crystal & system & functional & remark & result \\
\hline
reaction Mo(C6H6)2* + O* → Mo(C6H6)* + cyclo[CH(O)CHCHCHCHCH]* on Mo(110) precovered with 9.1 O per nm² & surface cell area 1.75 nm² & harmonic transition-state theory on rev-vdW-DF2 & this method missed its lab check on clean surfaces' barriers; the barrier may be far too high, as the path may not begin at the reactant's lowest pose; a lower path, on which other bonds change too, may exist; DFT didn't follow the whole path; may be too fast, as any rise to the separated fragments isn't counted & 200 °C forward rate constant per site at unit coverages, log10(k/s⁻¹) -3.6; 300 °C forward rate constant per site at unit coverages, log10(k/s⁻¹) -0.8; 400 °C forward rate constant per site at unit coverages, log10(k/s⁻¹) 1.2 \\
bond scission of adsorbed CH3C(O)NCH2 that gives CH3C(O)NCH* and H* on rhodium (111) & - & harmonic transition-state theory on rev-vdW-DF2 & this method missed its lab check on barriers & log10 of the rate constant of the forward reaction in s⁻¹ at 200 °C 6.9; log10 of the rate constant of the forward reaction in s⁻¹ at 300 °C 8.0; log10 of the rate constant of the forward reaction in s⁻¹ at 400 °C 8.8; log10 k_b (s⁻¹ per site, unit coverages) at 300 °C 7.5; log10 of the probability of reaction per surface impingement from the gas at 300 °C 0.0 \\
the reaction AlH(CH3)2Cl* → Al(CH3)2Cl* + H* on Al-terminated θ-CuAl2(001) & - & harmonic transition-state theory on rev-vdW-DF2 & this method missed its lab check on barriers; an adsorbate has partly split & log10 of the rate constant of the forward reaction in s⁻¹ at 200 °C 8.7; log10 of the rate constant of the forward reaction in s⁻¹ at 300 °C 9.4; log10 of the rate constant of the forward reaction in s⁻¹ at 400 °C 10.0 \\
CH3CH2CH_ads → CH3CH2C_ads + H_ads on aluminum-terminated Al3Ti(110) & - & harmonic transition-state theory on rev-vdW-DF2 & this method missed its lab check on barriers & log10 of the rate constant of the forward reaction in s⁻¹ at 200 °C 9.2; log10 of the rate constant of the forward reaction in s⁻¹ at 300 °C 9.9; log10 of the rate constant of the forward reaction in s⁻¹ at 400 °C 10.4; log10 k_b (s⁻¹ per site, unit coverages) at 300 °C 10.7 \\